First-principles data

uncovered (111) face of copper, surface Cu atom (bonded to H and 9 Cu, and to Si of the adsorbate; 0.1 Å above the adsorbate-free surface's top heavy atom) beside the adsorbed product of the step SiH2Cl2 → SiH2Cl* + Cl*, θ = 1.14 nm⁻² by PBEsol ΔSCF on r2SCAN+rVV10 geometries (remark: its lab check passed, but had no case like this; the product may have lower forms) => Cu 2p3/2 XPS peak position on a Fermi-referenced binding-energy scale calibrated with one measured line 933.07 eV, Cu 2p3/2 CLS relative to the substrate component 0.26 eV